First-principles data

- O vacancy with added NH near the interface of SiO2 on the polar faces of 4H-SiC (model 3), 0.8 Å deep in amorphous SiO2 measured from interface 1, SiO2 on the (0001) Si face of 4H-SiC: HISS (remark: one site in one model; one charge is only metastable; the passivant doesn't stay bonded at the defect; includes a wider rearrangement of the stack; its rebonding leaves an atom further out short of a bond; the same calculation in HSE06 missed its lab check) +2/0 CTL referenced to the 4H-SiC VBM -0.01 eV